Calculated properties

amorphous indium gallium oxide with an atomic In:Ga ratio of 2:1, O vacancy (charge +1; the missing O was bonded to 3 In and 1 Ga; nearest metals In at 1.9 Å, In at 2.1 Å, Ga at 2.2 Å, In at 2.7 Å and Ga at 3.3 Å) by HSE06 on r2SCAN geometries (remark: not checked against measurements; a learned potential made the glass; this form is never the stable one in HSE06) -> In, Ga and H hyperfine-induced ESR width (SD of the full spectrum about its centre) 385.6 mT, residual In, Ga and H hyperfine-induced ESR width without the dominant nucleus (SD of the full spectrum about its centre) 89.4 mT, normalized participation ratio of the spin density (~180-atom cell) 0.039
amorphous In-Ga-Zn oxide (In:Ga:Zn = 1:2:1), O vacancy (charge +1; the missing O was bonded to 1 In and 2 Ga; nearest metals Ga at 1.6 Å, Ga at 2.8 Å, In at 2.8 Å, In at 2.9 Å and Zn at 3.2 Å) by HSE06 on r2SCAN geometries (remark: not checked against measurements; a learned potential made the glass; this form is never the stable one in HSE06) -> In, Ga and H hyperfine-induced ESR width (SD of the full spectrum about its centre) 132.5 mT, residual In, Ga and H hyperfine-induced ESR width without the dominant nucleus (SD of the full spectrum about its centre) 19.2 mT, normalized participation ratio of the spin density (~170-atom cell) 0.020